SevenNet-l3i5 (machine-learned potential) run on ordered CdS0.25Se0.5Te0.25 (P4/mmm, #123) finished: bulk modulus = 59 GPa
r2SCAN+rVV10 run on TlGaSSe (C2/m) (remark: without LO-TO splitting) finished: highest zone-center phonon frequency = 312 cm-1